Calculated properties

compound, symmetry, case, method, ΔEf [eV]
Ba3Ru2O9, R-3m, "neutral oxygen vacancy, oxygen-rich environment", r2SCAN+U, 0.29
Sr2Ag2In, C2/c, "neutral strontium vacancy, strontium-rich environment", r²SCAN, 2.06